{"compound": "dangling bond of O3≡Ge• type near the Ge(110)/GeO2 interface", "system": "2.0 Å into the amorphous GeO2 from interface 2, total charge 0, reaction: Ge• + H2 → Ge-H + H", "method": "RPBE", "remark": "one path at one site in one model; an end point may not be fully relaxed; the end is hardly a minimum; not checked against measurements", "energy of the final state relative to the neutral dangling bond alone and H2 in the gas [eV]": 1.69}